DFT results

compound  space group  case  method  remark  surface energy [J/m²]
TiCuB (001) surface  Cmcm  7.5 Å film  HSE06 hybrid DFT  doubtful: it includes the strain energy of another functional's geometry  2.92